surface reaction SiH$_2$I* → SiH$_2$* + I* on the Si-terminated PtSi(011) surface (axes b < a < c)
functional: RPBE//rev-vdW-DF2
remark: not checked against measurements
reaction energy (each species adsorbed separately): -0.16 eV

Ru(0001) (clean surface), reaction Ru(EtCp)2 → C14H17Ru* + H* (by C-H scission; Ru(EtCp)2 = bis(ethylcyclopentadienyl)ruthenium) at a full inhibitor layer of benzenethiol (bound by PhSH → C6H5* + S* + ½ H2; 1.9 per nm²), less one molecule per cell,, 1.57 nm² cell
functional: rev-vdW-DF2//r²SCAN+rVV10
remark: not checked against measurements; an unconfirmed saddle; the inhibitors move aside, over an unknown barrier
transition-state energy (relative to the separated reactants): -0.16 eV
activation barrier (from the adsorbed state): 1.16 eV
shift of the transition-state energy by the inhibitor (inhibited less uninhibited surface, each at its best site): 1.68 eV

free pair of neutral hydrogen and iodine atoms, lowest electronic state found, spin-unrestricted
functional: scalar-relativistic r²SCAN
expectation value of S² (0.25 Å apart): 0.00
expectation value of S² (0.3 Å apart): 0.00
expectation value of S² (0.35 Å apart): 0.00
expectation value of S² (0.4 Å apart): 0.00
expectation value of S² (0.45 Å apart): 0.00
expectation value of S² (0.5 Å apart): 0.00

SiH3(NMe2) adsorbed on Si(100)-(2×1), with one F on each dimer atom, coverage 0.85 per nm², intact
functional: r²SCAN+rVV10
remark: at best metastable, as a reacted form is lower in r2SCAN+rVV10
deformation energy of the surface: 0.03 eV
deformation energy of the adsorbate: 0.02 eV
interaction energy of the deformed adsorbate and surface: -0.55 eV
nonlocal dispersion term of the adsorption energy: -0.25 eV

aqueous cleavage of the Si-Si bond of SiH2(OH)-SiH2CH3 (a cluster model of carbon-doped silicon) by water, 3 further explicit waters, in pure water, direct path with no adduct
functional: DLPNO-CCSD(T)/CBS//B3LYP-D4 plus ωB97M-V/SMD solvation
remark: this method missed its lab check
Gibbs energy barrier at 25 °C (largest rise from the reactants or any minimum reached first): 141.1 kJ/mol
log10 of the Eyring rate per bond in s⁻¹ (25 °C, in pure water): -11.9

aluminum nitride (AlN) [P6$_3$mc], Mg substituting for Al at a c-type threading screw dislocation (TSD), Burgers vector [0001], line along [0001], lowest core structure found, one defect per 10.0 Å of line
functional: HSE06 on r²SCAN geometries
remark: the same calculation in r2SCAN missed its lab check in Si
binding energy to the dislocation (positive if they attract, charge -1): 1.91 eV
binding energy to the dislocation (positive if they attract, charge 0): 3.33 eV

a-Ta$_2$O$_5$ with an OH site density of 4.7 sites/nm², reaction O-H* + Ru(EtCp)2 → O-Ru(EtCp)* + EtCpH (Ru(EtCp)2 = bis(ethylcyclopentadienyl)ruthenium) at a full inhibitor layer of butylphosphonic acid (bound by BuPO3H2 + OH* → PC4H10O3* + H2O; 4.7 per nm²), less one molecule per cell,, 1.27 nm² cell
functional: HSE06-D3(BJ)//r²SCAN+rVV10
remark: not checked against measurements; one patch of a glass that a learned potential made; the reference layer relaxed to a lower form; the separated products may be too high; the slab has a lower form
reaction energy (from the separated reactants to the separated products): 1.79 eV

diamond-cubic Ge [Fd-3m], As on Ge's site next to N on Ge's site, at the measured lattice, charge 0, atom: N with 3 Ge at 1.94 to 1.95 Å, part of the defect
functional: PBEsol ΔSCF on r²SCAN geometries
remark: such values missed their lab check; one k-point can split like atoms by about 0.3 eV; less sure, as charge may have moved towards the hole
core-level N 1s binding-energy shift (relative to N on Ge's site at charge -1): 0.26 eV

(01$\bar{1}$2) surface of α-AlF$_3$ at its pentacoordinate site, reaction Al(NMe2)3* → Al vacancy + Al(NMe2)3(g) at a top Al atom (originally bonded to 5 F), 1.92 nm² cell
functional: HSE06-D3(BJ)//r²SCAN+rVV10
remark: not checked against measurements; a state may be metastable
desorption energy of the etch product: 4.13 eV

amorphous HfO2 with 6.7 OH per nm², reaction iPrOH → OiPr* + H* (by O-H scission; iPrOH = isopropanol), 1.19 nm² cell
functional: HSE06-D3(BJ)//r²SCAN+rVV10
remark: r2SCAN+rVV10 missed its lab check on barriers; one patch of a glass that a learned potential made
activation barrier (from the adsorbed state): 0.61 eV
transition-state energy (relative to the separated reactants): -0.64 eV

supported Ru_4 cluster on 1L SnS$_2$ (1T polytype), lowest heaped or upright form
functional: r²SCAN+rVV10
shortest Ru-Ru distance within the cluster: 2.38 Å
shortest distance to a surface S atom: 2.12 Å
net Bader charge on the cluster: 0.92 e
net Hirshfeld spin moment on the cluster: 2.3 μB
adhesion energy against the free cluster frozen in this shape (positive if bound): 9.74 eV

bare Cu(111) slab, O atom (bonded to 3 Cu of the surface) of reacted O3 (split into O2 (on Cu) and O (on Cu)), coverage 1.14 per nm²
functional: PBEsol ΔSCF on r²SCAN+rVV10 geometries
remark: other products may be lower
core-level O 1s binding energy (from the Fermi level, calibrated to one measured line): 529.02 eV

amorphous In-Ga-Zn-O (In:Ga:Zn = 1:1:4), Zn atom (bonded to 4 O at 1.91 to 2.07 Å), defect-free, quenched sample 3
functional: r²SCAN with semicore states
remark: such values missed their lab check; a learned potential made the glass
quadrupole coupling C_Q of ⁶⁷Zn: -18.8 MHz

aqueous-phase hydrolysis of the Si-O linkage by water in the Si(OH)$_2$F-OSiH$_3$ cluster representing SiO$_2$, 3 further explicit waters, in pure water, associative path
functional: PBE0-D3(BJ)/SMD//B3LYP-D4
remark: this method missed its lab check; the change with temperature is unreliable
log10 of the Eyring rate per bond in s⁻¹ (80 °C, in pure water): 3.5
log10 of the Eyring rate per bond in s⁻¹ (160 °C, in pure water): 3.6

AP-stacked WSe$_2$/MoSe$_2$ vdW heterobilayer (bottom → top, AbA CbC), sites lettered from the bottom, anions in capitals, strained to a common lattice, in an applied vertical field D/ε0, positive upward, atoms held fixed
functional: r²SCAN+rVV10
remark: not checked against measurements
out-of-plane electronic polarizability per area over ε0 (slope of the potential step against the field): 11.10 Å

titanium monocarbide (TiC) [Fm$\bar{3}$m], vacancy-mediated Ru diffusion, on C's site, paired with a vacancy of C
functional: RPBE on r²SCAN geometries
remark: not checked against measurements; activation energies built on it missed their lab check
migration barrier (in all three dimensions): 2.30 eV
top of the highest hop in which the guest moves (above the lowest guest-vacancy pair): 2.30 eV

bare (001) face of tetragonal-phase SrTiO$_3$, terminated by a TiO$_2$ plane, etch step CH3Cl(g) → CH3 (on 1 O) + Cl (on 1 Ti) (CH3Cl breaking its C-Cl bond), 1.21 nm² cell
functional: RPBE//r²SCAN+rVV10
remark: not checked against measurements
activation barrier (from the adsorbed state): 1.50 eV
transition-state energy (relative to the separated reactants): 1.49 eV
reverse barrier: 2.11 eV

sublimation 1/2 Zr2(thd)2(OiPr)6(s) → ZrC20H40O5(g), molecular crystal, space group P-1, 1 formula unit per primitive cell, an ordered model of a disordered crystal
functional: r²SCAN+rVV10//rev-vdW-DF2
remark: the same calculation in rev-vdW-DF2 missed its lab check on differences between like compounds
static sublimation energy (no vibrations): 208.3 kJ/mol
sublimation enthalpy at 298 K: 204.1 kJ/mol

gallium(III) nitride (GaN) [P6$_3$mc], wurtzite structure, in biaxial tension in (11-20), equal strains in the plane, free along its normal
functional: r2SCAN
strain normal to the plane (at 0.8% biaxial strain): -0.5 %
strain normal to the plane (at 2% biaxial strain): -1.1 %
strain normal to the plane (at 4% biaxial strain): -2.0 %
strain normal to the plane (at 6% biaxial strain): -2.7 %
strain normal to the plane (at 8% biaxial strain): -3.2 %
strain normal to the plane (at 10% biaxial strain): -3.6 %

ZnF2(110), reaction Zn(NMe2)* + F* → Zn vacancy + ZnF(NMe2)(g) at a top Zn atom (originally bonded to 5 F), 1.65 nm² cell
functional: rev-vdW-DF2//r²SCAN+rVV10
remark: not checked against measurements
desorption energy of the etch product: 2.71 eV

aqueous cleavage of the Si-Si bond of Si(SiH3)(PH2)(OH)-SiH3 (a cluster model of silicon with phosphorus) by HF, 3 further explicit waters, etchant at 1 mol/L, associative path
functional: ωB97M-V/C-PCM//B3LYP-D4
remark: this method missed its lab check
Gibbs energy of the reactant complex relative to the separated reactants (25 °C): 24.9 kJ/mol
Gibbs energy of the first transition state relative to the separated reactants (Si-F forms and 2 H transfers, 25 °C): 71.5 kJ/mol
Gibbs energy of the intermediate relative to the separated reactants (adduct, 25 °C): 59.5 kJ/mol
Gibbs energy of the second transition state relative to the separated reactants (Si-Si breaks and 2 H transfers, 25 °C): 102.9 kJ/mol
Gibbs energy of the product complex relative to the separated reactants (25 °C): -92.7 kJ/mol

gaseous AlCl3(py), name: trichloro(pyridine)aluminium
functional: binary-encounter-Bethe (BEB) theory on Hartree-Fock orbitals with an ωB97M-V threshold
remark: not checked against measurements
total electron-impact ionization cross section at 100 eV: 21.9 Å²
total electron-impact ionization cross section at 200 eV: 17.3 Å²
total electron-impact ionization cross section at 500 eV: 10.0 Å²
total electron-impact ionization cross section at 1000 eV: 6.06 Å²

an O vacancy near the interface of nitrided SiO2 on the polar faces of 4H-SiC, 4.6 Å into the amorphous SiO2 from interface 1, the Si face, (0001), of 4H-SiC against nitrided SiO2, at a site bonded to 2 Si
functional: HSE06
remark: one site in one model
net spin moment (charge state +2): 0.00 μB
shortest distance across the vacancy, Si-Si (charge state +2): 5.23 Å

gaseous Zn(dmae), name: (2-dimethylaminoethoxo)zinc
functional: ωB97M-V without VV10//ωB97X-D3(BJ)
dipole moment: 4.71 D

low quartz (silicon dioxide), Bi replacing Si, net spin 0 μB at charge +1 and 1 μB at charge 0
functional: DD-r²SCAN
transition level above valence band (+1/0): 3.78 eV
transition level below conduction band (+1/0): 6.80 eV

polar orthorhombic ZrO$_2$ (space group 29) with cation-site Gd at 6.25% and compensating O vacancies on 1.56% of the O sublattice, (001) film at 0% biaxial strain, one quasi-random Zr30Gd2O63 cell, uniform polarization reversal through the tetragonal structure
functional: r2SCAN
remark: not checked against measurements
switching barrier: 27.7 meV per formula unit
energy of the reversed state relative to the start, with the dopants left in place: 15.7 meV per formula unit
spontaneous polarization (half the charge switched along c): 46.0 μC/cm²

antiperovskite AlSc$_3$C [Pm$\bar{3}$m], r2SCAN structure
functional: LAK
product ρλ of resistivity and mean free path (constant mean free path): 149 ×10⁻¹⁶ Ω m²

surface reaction CH$_3$CH(a) → CH$_3$C(a) + H(a) on the Si termination of hexagonal MoSi$_2$(10$\bar{1}$1)
functional: harmonic transition-state theory on RPBE//rev-vdW-DF2
log10 of the forward rate constant in s⁻¹ (200 °C): 4.0
log10 of the forward rate constant in s⁻¹ (300 °C): 5.6
log10 of the forward rate constant in s⁻¹ (400 °C): 6.7
log10 of the backward rate constant in s⁻¹ (300 °C, per site at unit coverages): 8.7

gas-phase reaction BiH2(NEt2) → BiH3 + EtN=CHMe
functional: transition-state theory on ωB97M(2)//PBE0-D3(BJ)
remark: not checked against measurements
log10 of the high-pressure rate constant in s⁻¹ (200 °C): -14.6
log10 of the high-pressure rate constant in s⁻¹ (300 °C): -9.7
log10 of the high-pressure rate constant in s⁻¹ (400 °C): -6.2

argutite (germania), S replacing O, neutral, 1e20 defects/cm³, averaged over directions
functional: PBEsol (partly with r²SCAN force constants) + T-matrix and Boltzmann transport
remark: the same calculation in r2SCAN missed its lab check
lattice thermal conductivity at 300 K (free paths limited by boundaries to 20 nm): 12.0 W/(m K)
lattice thermal conductivity at 300 K (free paths limited by boundaries to 100 nm): 20.2 W/(m K)
lattice thermal conductivity at 300 K (free paths limited by boundaries to 1000 nm): 29.6 W/(m K)

AlBr$_2$(ads) on Al$_3$Ta(110) with Al termination
functional: rev-vdW-DF2
net Bader charge on the adsorbate: -0.43 e
work function change on adsorption (one adsorbate per 1.4 nm²): 0.21 eV
highest harmonic wavenumber of the adsorbate: 365 cm-1

bare C54-TiSi2(001), tetraisopropoxohafnium adsorbed, 1.57 nm² cell
functional: RPBE//r²SCAN+rVV10
remark: not checked against measurements; includes a rearrangement of the surface; the slab has a lower form
molecular adsorption energy (negative if bound): -0.66 eV